First-principles data

Compound & Symmetry & Case & Theory & Remark & Result \\
\hline
In3GaP3As & Amm2 & neutral P vacancy (next to 4 In), 32-atom cell & HLE16 & doubtful: the moment doesn't fit the electron count, so bands are partly filled on this k-mesh & computed widest gap near the Fermi level 0.553 eV; computed gap between filled and empty levels 0.000 eV \\
La₂Rh₄ZnGa₃ & P4̄m2, No. 115 & substitutional Ni on the Zn site (NiZn), on 1 of 4 sublattice sites & HSE & doubtful: it includes the strain energy of another functional's geometry & substitution energy 1.05 eV \\
(112̄0) Mg₂Pd₄AuBi surface & R3̄m, No. 166 & 9.1 Å thick film & HSE12s & - & computed band gap 0.00 eV \\
HgZnSTe & P2, No. 3 & - & DFT-LDA & doubtful: it includes the strain energy of another functional's geometry & formation energy -0.29 eV per atom \\
(010) LaNi₂Al₅ surface & Immm, No. 71 & 10.5 Å thick film & HSE & - & work function 3.95 eV \\
Hf₅In₃ & - & slab model of the (110) surface, approx. thickness: 11 Å, orientation: {100} (parent cubic basis) & GGA-PBEsol & - & work function 4.02 eV \\
La2Zn4GaAl3 & P-4m2 & neutral Al vacancy (5-fold site), 30-atom cell & r²SCAN & - & density of states within about 0.4 eV of the Fermi level 0.375 states/eV per atom \\
ScZnIn₂ & - & slab model of the (001) surface, ~7 Å slab cut parallel to {0001} of the hexagonal parent structure, with Hg occupying the outermost In sites & HISS+SOC & - & work function 4.05 eV \\
(111) BaBi₃ surface & Pm3̄m, No. 221 & 11.7 Å thick film & r²SCAN & - & surface energy 0.30 J/m² \\
(101̄0) LiSnS₂ surface & R3̄m, No. 166 & 5.4 Å thick film & WC & doubtful & work function 4.78 eV \\
ScAgSn & P6₃mc, No. 186 & substitutional In on the Sn site (InSn), on 1 of 12 sublattice sites & r²SCAN & - & density of states within about 0.4 eV of the Fermi level 0.232 states/eV per atom \\
Ca2AgAuAs2 & P-6m2 & (11-20) surface, 4.4 Å film & HSE12s & doubtful: this k-mesh is coarse for a metal & electron affinity 3.23 eV \\
Ge5Si3 & Amm2 & neutral Si interstitial, 48-atom cell & DD-PBE0 & - & computed widest gap near the Fermi level 0.468 eV; computed gap between filled and empty levels 0.468 eV \\
Y₄HfZrO₁₀ & P1̄, No. 2 & substitutional Cl on the O site (ClO) (site 4 of 5), on 1 of 20 sublattice sites & r²SCAN & - & lattice constant a 5.482 Å; lattice constant b 6.620 Å; lattice constant c 7.566 Å; mean distance from the doped site to its 3 nearest neighbours 2.672 Å; change in volume per atom 1.890 % \\
Rh₂Ga₂Ge & P3̄m1, No. 164 & neutral vacancy on the Ge sublattice (VGe), 30-atom host supercell, chemical potentials taken from the elemental phases & GGA-PBEsol & - & formation energy 2.15 eV \\
β-InSe & P6₃/mmc, No. 194 & substitutional Si on the In site (SiIn), on 1 of 16 sublattice sites & r²SCAN+D3(BJ) & doubtful & substitution energy 2.00 eV \\
(110) CdGeN₂ surface & I4̄2d, No. 122 & 3.5 Å thick film & HSE & - & ionization potential 5.94 eV \\
beta′-MoO₃ & - & substitutional Ru on the Mo site (RuMo) (site 2 of 2), on 1 of 8 sublattice sites & r²SCAN+rVV10 & - & net spin moment of the cell 2 μB; largest spin moment on one atom 0.857 μB \\
orthorhombic KCN & Pmmn, No. 59 & - & PBEsol+D3(BJ) & - & computed band gap 5.19 eV \\
NaAuS₂O₈ & P2₁/c, No. 14 & neutral vacancy on the Na sublattice (VNa), 48-atom host supercell, chemical potentials taken from the elemental phases & r²SCAN+D3(BJ)-ATM & - & formation energy 6.33 eV \\
Mg₈Ag₆Sn & - & slab model of the (101̄1) surface, ~13 Å thick, indexed on the ordered crystal's axes, outermost Ag replaced by Zn & HSE12s & - & computed band gap 0.00 eV \\
Rb₄Hg₂O & C2/m, No. 12 & - & GGA-PBEsol & - & volume 37.6 Å³ per atom \\
Ba2RhPdGa & P4/nmm & - & PBEsol+DMFT & - & largest lasting moment of a d shell in the paramagnet 0.024 μB; largest instantaneous moment of a d shell 1.119 μB; mass enhancement of the quasiparticles 1.026 \\
Ti₂AlC & R3̄m, No. 166 & neutral vacancy on the Al sublattice (VAl), 28-atom host supercell, chemical potentials taken from the elemental phases & GGA-PBEsol & - & formation energy 2.31 eV \\